First-principles data

Q: What does r²SCAN give for BaCrSe2F [P21/m]?
A: The electron DOS mass mde is 1.8 m_0, the CB effective density of states at room temperature is 6.2e+19 cm^-3, the energy offset of the next same-spin conduction band is 0.13 eV, the separation between Ec↑ and Ec↓ is 0.58 eV, the effective mass of a hole (m*h) is 0.78 m_0 and the hole density-of-states effective mass is 0.74 m_0.

Q: What does r²SCAN give for SrTiGeO5 [C2/c]?
A: The electron DOS mass mde is 1.4 m_0, the CB effective density of states at room temperature is 4.3e+19 cm^-3, the energy difference between the first and second conduction bands is 0.22 eV, the effective mass of a hole (m*h) is 3.2 m_0, the hole density-of-states effective mass is 8.0 m_0 and the VB effective density of states at room temperature is 5.7e+20 cm^-3.

Task: estimate the r²SCAN result for lithium tantalum oxide (Li3TaO4) [P2/c].
Answer: electron DOS mass mde 1.7 m_0, CB effective density of states at room temperature 5.7e+19 cm^-3, energy difference between the first and second conduction bands 0.00 eV, effective mass of a hole (m*h) 2.8 m_0, hole density-of-states effective mass 7.0 m_0 and VB effective density of states at room temperature 4.6e+20 cm^-3

Q: What does r²SCAN give for praseodymium ruthenium oxide (Pr3RuO7) [Amm2]?
A: The electron DOS mass mde is 3.1 m_0, the CB effective density of states at room temperature is 1.4e+20 cm^-3, the energy offset of the next same-spin conduction band is 0.00 eV, the effective mass of a hole (m*h) is 13 m_0, the hole density-of-states effective mass is 9.6 m_0 and the VB effective density of states at room temperature is 7.5e+20 cm^-3.

Task: estimate the r²SCAN result for francium thallium yttrium fluoride (Fr2TlYF6) [Fm-3m].
Answer: electron DOS mass mde 2.4 m_0, CB effective density of states at room temperature 9.1e+19 cm^-3, energy difference between the first and second conduction bands 0.67 eV, effective mass of a hole (m*h) 1.3 m_0, hole density-of-states effective mass 3.0 m_0 and VB effective density of states at room temperature 1.3e+20 cm^-3

Q: What does r²SCAN+rVV10 give for francium thallium iodide (FrTlI2) [R-3m]?
A: The electron DOS mass mde is 0.46 m_0, the CB effective density of states at room temperature is 7.7e+18 cm^-3, the energy difference between the first and second conduction bands is 1.29 eV, the effective mass of a hole (m*h) is 1.9 m_0, the hole density-of-states effective mass is 5.8 m_0 and the VB effective density of states at room temperature is 3.5e+20 cm^-3.

Q: What does r²SCAN+rVV10 give for C10H7N3O [P-1]?
A: The electron DOS mass mde is 4.7 m_0, the CB effective density of states at room temperature is 2.6e+20 cm^-3, the energy difference between the first and second conduction bands is 0.29 eV, the effective mass of a hole (m*h) is 5.3 m_0, the hole density-of-states effective mass is 6.9 m_0 and the VB effective density of states at room temperature is 4.5e+20 cm^-3.

Task: estimate the r²SCAN result for PbZrO3 [R-3c].
Answer: electron DOS mass mde 0.96 m_0, CB effective density of states at room temperature 2.4e+19 cm^-3, energy difference between the first and second conduction bands 0.50 eV, effective mass of a hole (m*h) 0.83 m_0, hole density-of-states effective mass 1.9 m_0 and VB effective density of states at room temperature 6.4e+19 cm^-3

Task: estimate the r²SCAN+U result for Ca3ZnMnO6 [R-3c].
Answer: electron DOS mass mde 9.7 m_0, CB effective density of states at room temperature 7.6e+20 cm^-3, energy offset of the next same-spin conduction band 0.00 eV, effective mass of a hole (m*h) 3.9 m_0, hole density-of-states effective mass 11 m_0 and VB effective density of states at room temperature 9.1e+20 cm^-3

Task: estimate the r²SCAN+rVV10 result for BaAg2Cl8 [I422].
Answer: electron DOS mass mde 1.9 m_0, CB effective density of states at room temperature 6.8e+19 cm^-3, energy difference between the first and second conduction bands 0.36 eV, effective mass of a hole (m*h) 3.8 m_0, hole density-of-states effective mass 7.2 m_0 and VB effective density of states at room temperature 4.9e+20 cm^-3

Q: What does r²SCAN+rVV10 give for vacancy-ordered double perovskite Rb2PtI6?
A: The electron DOS mass mde is 0.67 m_0, the CB effective density of states at room temperature is 1.4e+19 cm^-3, the energy difference between the first and second conduction bands is 1.26 eV, the effective mass of a hole (m*h) is 1.0 m_0, the hole density-of-states effective mass is 4.0 m_0 and the VB effective density of states at room temperature is 2e+20 cm^-3.

Q: What does r²SCAN+U give for cerium chromium titanium oxide (CeCrTiO6) [P42nm]?
A: The electron DOS mass mde is 6.1 m_0, the CB effective density of states at room temperature is 3.8e+20 cm^-3, the energy offset of the next same-spin conduction band is 0.00 eV, the separation between Ec↑ and Ec↓ is 1.51 eV, the effective mass of a hole (m*h) is 3.7 m_0 and the hole density-of-states effective mass is 4.8 m_0.

Task: estimate the r²SCAN+rVV10 result for Pb4TeSe3 [Cmmm].
Answer: electron DOS mass mde 0.21 m_0, CB effective density of states at room temperature 2.5e+18 cm^-3, energy difference between the first and second conduction bands 0.40 eV, effective mass of a hole (m*h) 0.15 m_0, hole density-of-states effective mass 0.22 m_0 and VB effective density of states at room temperature 2.6e+18 cm^-3

Q: What does r²SCAN+U give for zinc nickel tin fluoride (ZnNiSnF6) [P312]?
A: The electron DOS mass mde is 6.6 m_0, the CB effective density of states at room temperature is 4.3e+20 cm^-3, the energy offset of the next same-spin conduction band is 0.03 eV, the effective mass of a hole (m*h) is 1.6 m_0, the hole density-of-states effective mass is 2.3 m_0 and the VB effective density of states at room temperature is 9e+19 cm^-3.

Task: estimate the r²SCAN result for RbK(N3)2 [I422].
Answer: electron DOS mass mde 1.3 m_0, CB effective density of states at room temperature 3.7e+19 cm^-3, energy difference between the first and second conduction bands 0.14 eV, effective mass of a hole (m*h) 2.2 m_0, hole density-of-states effective mass 2.8 m_0 and VB effective density of states at room temperature 1.2e+20 cm^-3

Task: estimate the r²SCAN+rVV10 result for Cs2NaYAt6 [Fm-3m].
Answer: electron DOS mass mde 5.1 m_0, CB effective density of states at room temperature 2.9e+20 cm^-3, energy difference between the first and second conduction bands 0.00 eV, effective mass of a hole (m*h) 1.1 m_0, hole density-of-states effective mass 4.4 m_0 and VB effective density of states at room temperature 2.3e+20 cm^-3

Q: What does r²SCAN+U give for Fe(SeO3)2 [P21/c]?
A: The electron DOS mass mde is 4.4 m_0, the CB effective density of states at room temperature is 2.3e+20 cm^-3, the energy offset of the next same-spin conduction band is 0.00 eV, the separation between Ec↑ and Ec↓ is 1.53 eV, the effective mass of a hole (m*h) is 2.4 m_0 and the hole density-of-states effective mass is 1.7 m_0.

Task: estimate the r²SCAN result for titanium platinum indium antimonide (Ti2Pt2InSb) [I-42d].
Answer: electron DOS mass mde 1.5 m_0, CB effective density of states at room temperature 4.8e+19 cm^-3, energy difference between the first and second conduction bands 0.00 eV, effective mass of a hole (m*h) 1.5 m_0, hole density-of-states effective mass 4.4 m_0 and VB effective density of states at room temperature 2.3e+20 cm^-3

Task: estimate the r²SCAN result for strontium copper tungsten oxide (Sr2CuWO6) [I4/m].
Answer: electron DOS mass mde 7.0 m_0, CB effective density of states at room temperature 4.7e+20 cm^-3, energy offset of the next same-spin conduction band 1.50 eV, effective mass of a hole (m*h) 1.8 m_0, hole density-of-states effective mass 6.1 m_0 and VB effective density of states at room temperature 3.8e+20 cm^-3

Q: What does r²SCAN+rVV10 give for potassium silver titanium bromide (KAgTiBr6) [P-31c]?
A: The electron DOS mass mde is 3.6 m_0, the CB effective density of states at room temperature is 1.7e+20 cm^-3, the energy difference between the first and second conduction bands is 0.00 eV, the effective mass of a hole (m*h) is 7.3 m_0, the hole density-of-states effective mass is 17 m_0 and the VB effective density of states at room temperature is 1.7e+21 cm^-3.

Task: estimate the r²SCAN result for barium calcium tungsten nitride (BaCa2WN4) [Pmn21].
Answer: electron DOS mass mde 1.7 m_0, CB effective density of states at room temperature 5.4e+19 cm^-3, energy difference between the first and second conduction bands 0.04 eV, effective mass of a hole (m*h) 2.1 m_0, hole density-of-states effective mass 3.9 m_0 and VB effective density of states at room temperature 1.9e+20 cm^-3

Q: What does r²SCAN+U give for Mg3Mn2Si4O14 [C2/c]?
A: The electron DOS mass mde is 5.0 m_0, the CB effective density of states at room temperature is 2.8e+20 cm^-3, the energy offset of the next same-spin conduction band is 0.02 eV, the separation between Ec↑ and Ec↓ is 1.18 eV, the effective mass of a hole (m*h) is 25 m_0 and the hole density-of-states effective mass is 8.2 m_0.

Q: What does r²SCAN+U give for calcium magnesium nickel oxide (CaMg6NiO8) [P4/mmm]?
A: The electron DOS mass mde is 6.2 m_0, the CB effective density of states at room temperature is 3.9e+20 cm^-3, the energy offset of the next same-spin conduction band is 0.49 eV, the effective mass of a hole (m*h) is 5.4 m_0, the hole density-of-states effective mass is 9.1 m_0 and the VB effective density of states at room temperature is 6.9e+20 cm^-3.

Q: What does r²SCAN give for NH4KI2 [I41/amd]?
A: The electron DOS mass mde is 0.35 m_0, the CB effective density of states at room temperature is 5.2e+18 cm^-3, the energy difference between the first and second conduction bands is 1.27 eV, the effective mass of a hole (m*h) is 2.7 m_0, the hole density-of-states effective mass is 4.7 m_0 and the VB effective density of states at room temperature is 2.6e+20 cm^-3.

Q: What does r²SCAN+rVV10 give for CsNaOsCl6 [C2]?
A: The electron DOS mass mde is 17 m_0, the CB effective density of states at room temperature is 1.8e+21 cm^-3, the energy offset of the next same-spin conduction band is 0.00 eV, the effective mass of a hole (m*h) is 9.3 m_0, the hole density-of-states effective mass is 9.3 m_0 and the VB effective density of states at room temperature is 7.1e+20 cm^-3.

Task: estimate the r²SCAN+rVV10 result for C19H17BrO2 [P21].
Answer: electron DOS mass mde 4.8 m_0, CB effective density of states at room temperature 2.6e+20 cm^-3, energy difference between the first and second conduction bands 0.00 eV, effective mass of a hole (m*h) 39 m_0, hole density-of-states effective mass 15 m_0 and VB effective density of states at room temperature 1.5e+21 cm^-3

Q: What does r²SCAN+U give for lithium nickel fluoride (Li2Ni3F8) [C2/m]?
A: The electron DOS mass mde is 11 m_0, the CB effective density of states at room temperature is 8.7e+20 cm^-3, the energy offset of the next same-spin conduction band is 0.00 eV, the separation between Ec↑ and Ec↓ is 0.70 eV, the effective mass of a hole (m*h) is 4.8 m_0 and the hole density-of-states effective mass is 3.2 m_0.

Task: estimate the r²SCAN result for gamma-LiAlO2.
Answer: electron DOS mass mde 0.49 m_0, CB effective density of states at room temperature 8.6e+18 cm^-3, energy difference between the first and second conduction bands 3.51 eV, effective mass of a hole (m*h) 3.3 m_0, hole density-of-states effective mass 3.0 m_0 and VB effective density of states at room temperature 1.3e+20 cm^-3

Q: What does r²SCAN give for La6O8Se [R-3]?
A: The electron DOS mass mde is 1.9 m_0, the CB effective density of states at room temperature is 6.8e+19 cm^-3, the energy difference between the first and second conduction bands is 0.06 eV, the effective mass of a hole (m*h) is 3.3 m_0, the hole density-of-states effective mass is 7.7 m_0 and the VB effective density of states at room temperature is 5.3e+20 cm^-3.

Task: estimate the r²SCAN+rVV10 result for C17H15N2O3P [P-1].
Answer: electron DOS mass mde 7.6 m_0, CB effective density of states at room temperature 5.2e+20 cm^-3, energy difference between the first and second conduction bands 0.03 eV, hole density-of-states effective mass 14 m_0, VB effective density of states at room temperature 1.3e+21 cm^-3 and VB1–VB2 splitting 0.04 eV

Task: estimate the r²SCAN result for AlSnSbO6 [P-31c].
Answer: electron DOS mass mde 0.27 m_0, CB effective density of states at room temperature 3.5e+18 cm^-3, energy difference between the first and second conduction bands 2.42 eV, effective mass of a hole (m*h) 5.2 m_0, hole density-of-states effective mass 16 m_0 and VB effective density of states at room temperature 1.6e+21 cm^-3

Q: What does r²SCAN+rVV10 give for francium potassium iodide (FrKI2) [R-3m]?
A: The electron DOS mass mde is 0.33 m_0, the CB effective density of states at room temperature is 4.8e+18 cm^-3, the energy difference between the first and second conduction bands is 1.62 eV, the effective mass of a hole (m*h) is 2.7 m_0, the hole density-of-states effective mass is 3.6 m_0 and the VB effective density of states at room temperature is 1.7e+20 cm^-3.